First-principles data

Crystal; Space group; System; Method; Result
Na2AuBi intermetallic; No. 63; (100) surface plane, terminated by Na over AuBi; r2SCAN+rVV10; outer atoms move out from slab middle (Na) -0.20 Å
barium tetrafluoroborate; No. 12; (11-1) surface plane, terminated by 2 F over F; r2SCAN; outer atoms move out from slab middle (F) -0.05 Å
orthorhombic IrV; -; (100) surface plane, terminated by a half layer of Ir over V; r2SCAN; outer atoms move out from slab middle (Ir) -0.19 Å
lead fluoride sulfate; No. 15; (20-1) surface plane, terminated by O2F over Pb; r2SCAN; outer atoms move out from slab middle (F) -0.28 Å
vacancy-ordered double perovskite cesium hexachlorostannate(IV); -; (111) surface plane, terminated by CsCl3 over Sn; r2SCAN+rVV10; "outer atoms move out from slab middle (Cl) 0.02 Å; outer atoms move out from slab middle (Cs) -0.07 Å"
rubidium cadmium tribromide; No. 62; (001) surface plane, terminated by Br over Rb; r2SCAN+rVV10; outer atoms move out from slab middle (Br) 0.00 Å
L12 Pd3La; No. 221; (110) surface plane, terminated by a half layer of Pd over LaPd; r2SCAN; outer atoms move out from slab middle (Pd) -0.30 Å
MgSeO3·2H2O; No. 14; (010) surface plane, terminated by H (out of OH) over H, O (out of MgSeOH), O, O, MgSeH (out of MgSeOH), O, O (out of OH) and H; r2SCAN; outer atoms move out from slab middle (H) 0.00 Å
24R-carborundum; -; (11-20) surface plane, terminated by SiC over SiC; r2SCAN; "outer atoms move out from slab middle (C) -0.02 Å; outer atoms move out from slab middle (Si) -0.24 Å"
Ca3Ru2O7; P2/c; (010) surface, ending in 2 O over O; r2SCAN; outer atoms move out from slab middle (O) -0.07 Å
VH2; I4/mmm; (100) surface, ending in VH2 over VH2; r2SCAN; "outer atoms move out from slab middle (V) -0.15 Å; outer atoms move out from slab middle (H) 0.06 Å"
Fe3Co4Si (iron cobalt silicide); No. 139; (001) surface plane, terminated by a half layer of FeSi over 2 Co; r2SCAN; "outer atoms move out from slab middle (Fe) -0.10 Å; outer atoms move out from slab middle (Si) -0.21 Å"